With RPBE//rev-vdW-DF2, we obtain for CoCp2 adsorbed on Co/Si-terminated CoSi(100) precovered with 10.2 H per nm² (1.56 nm² surface supercell) (remark: the same calculation in rev-vdW-DF2 missed its lab check on clean surfaces; includes a transfer of charge that depends on the cell, and is probably overstated; it binds differently on the clean surface) a ΔE_ads relative to the clean surface (positive = weaker adsorption) of -0.06 eV.
Calculations on silicon-doped InAlP2 (P-4m2) with [Si_Al] = 1.4×10²¹ cm⁻³ (12.5% of that sublattice) (ordered alloy, neutral dopants in a periodic supercell, undoped r2SCAN lattice parameters, without SOC) with HSE06 on r2SCAN geometries (remark: not checked against measurements) yield an energy of the electron valley a fraction 0.21 from Γ toward Z, referenced to the CBM, undoped host of 0.135 eV, a change in the conduction valley energy at 0.21 of the Γ→Z path relative to the band edge due to doping of -0.054 eV, an Ec(R) − E_CBM in the undoped host of 0.323 eV and a change on doping of the conduction-band valley energy at R relative to EC of 0.005 eV.
With DFT-HSE06, we obtain for a defect pair of a substitutional platinum dopant and a substitutional tin dopant in diamond cubic Si (space group Fd-3m) (charge -1, spin 1/2, about C1 symmetry, nucleus: Si with 1 Pt at 2.31 Å and 3 Si at 2.32 to 2.38 Å, 2.31 Å from the atom with the most spin) (remark: sensitive to the k-mesh) an atomic spin population (Voronoi partitioning) of 0.141 electrons, a s-orbital spin population in the atom's PAW sphere of 0.010 electrons, a l = 1 component of the spin population in the atom's PAW sphere of 0.045 electrons and an atomic d spin population ρd (PAW sphere) of 0.002 electrons.
Calculations on the gas-phase oxidative addition RhCl(CO) + SiHCl3 → RhH(SiCl3)Cl(CO) with PBE0-D3(BJ)//ωB97X-D3(BJ) (remark: the same calculation in ωB97M-V missed its lab check on activation energies) yield a H(TS) − H(separated reactants) at 298 K for triplet step 2 of 2 of 41.5 kJ/mol.